Formula; Symmetry; System; Functional; Surface energy [J/m2]
MoFePtNi(1 1 0); P4mm; 3.8 Å film; PBE; 2.18